Calculated properties

compound, system, theory, Hirshfeld charge of Ru in the first product [e], length of the new carbon–hydrogen bond in the second reaction product [Å], C–H Mayer bond order in the second product (new bond), charge on the carbon centre in the second product by Hirshfeld partitioning [e]
gas-phase reaction Ru(cymene)(chd) + CH3 → Ru(cyclo[C(C(CH3)2)CHCHC(CH3)CHCH])(chd) + CH4, "chd: 1,3-cyclohexadiene, cymene: p-cymene", ωB97X-D3(BJ), 0.33, 1.10, 1.00, -0.17